DFT results

At the r2SCAN, with the LDA for the positron, unrelaxed level, tetragonal SrTiN2 (P4/nmm) (vacancy: N1) shows a positron lifetime with N1 missing of 167 ps.